1. chromium diphosphide(100) surface [C2/m], 17.6 Å thick: r2SCAN ⟨dNN⟩ 2.301 Å, vertical distance between the film's topmost and bottommost nuclei 16.00 Å, minimum nearest-neighbour distance 2.188 Å
2. scheelite-type scandium vanadate(101) surface, 8.8 Å thick: HSE06 ⟨dNN⟩ 1.760 Å, vertical distance between the film's topmost and bottommost nuclei 8.071 Å, minimum nearest-neighbour distance 1.657 Å
3. Sr2SnI6 [C2/m], two-dimensional structure, 2-layer: HSE06+D3 ⟨dNN⟩ 3.238 Å, thickness t measured between outermost atomic centres 10.78 Å, mean interlayer distance 7.165 Å
4. IrCoPtAl(110) surface [P4mm], 7.8 Å thick: r2SCAN ⟨dNN⟩ 2.535 Å, vertical distance between the film's topmost and bottommost nuclei 6.320 Å, minimum nearest-neighbour distance 2.481 Å
5. MgYNiCu [F-43m], (110) surface, 4.6 Å film: r2SCAN ⟨dNN⟩ 2.558 Å, vertical distance between the film's topmost and bottommost nuclei 2.850 Å, minimum nearest-neighbour distance 2.503 Å
6. PdGaF6(010) surface [P-1], 11.2 Å thick: r2SCAN ⟨dNN⟩ 1.883 Å, vertical distance between the film's topmost and bottommost nuclei 10.75 Å, minimum nearest-neighbour distance 1.750 Å
7. TaRh2(001) surface [I41/amd], 17.9 Å thick: r2SCAN ⟨dNN⟩ 2.681 Å, vertical distance between the film's topmost and bottommost nuclei 15.93 Å, minimum nearest-neighbour distance 2.646 Å
8. Ti8Si(100) surface [I4/mmm], 8.6 Å thick: r2SCAN ⟨dNN⟩ 2.666 Å, vertical distance between the film's topmost and bottommost nuclei 7.096 Å, minimum nearest-neighbour distance 2.375 Å
9. LaFeIrSi2 [I-4m2], (100) surface, 6.1 Å film: r2SCAN ⟨dNN⟩ 2.491 Å, vertical distance between the film's topmost and bottommost nuclei 4.401 Å, minimum nearest-neighbour distance 2.317 Å
10. MoCoNi2, (001) film, about 8 Å thick ({0001} on the underlying hexagonal axes), with Ir for the outermost Co: PBEsol ⟨dNN⟩ 2.465 Å, thickness t measured between outermost atomic centres 6.360 Å, substituent–host nearest-neighbor distance in the film 2.478 Å
11. SrPtIn [P213], (001) surface, 10.5 Å film: r2SCAN ⟨dNN⟩ 2.757 Å, vertical distance between the film's topmost and bottommost nuclei 9.220 Å, minimum nearest-neighbour distance 2.582 Å
12. Cs2BaCd2O4 [C2/m], (010) surface, 5.9 Å film: HSE06 ⟨dNN⟩ 2.287 Å, vertical distance between the film's topmost and bottommost nuclei 4.376 Å, minimum nearest-neighbour distance 1.993 Å